RPBE run on Cl solute at the Σ3 (111)[1-10] STGB in fcc Cu, area per solute atom of 0.66 nm² (remark: only its sign in r2SCAN was checked against measurements) finished: free-surface minus interface segregation energy per solute atom (Rice-Wang, negative = embrittling), with the solute at its as-cleaved surface site = -2.91 eV
RPBE run on sigma-9 (114)[1-10] symmetric tilt grain boundary in bcc Mo containing Ni, area per solute atom of 0.84 nm² (remark: only its sign in r2SCAN was checked against measurements) finished: Rice-Wang strengthening energy per solute atom (positive = strengthening, negative = embrittling), solute in its most stable site on either fracture surface = -0.15 eV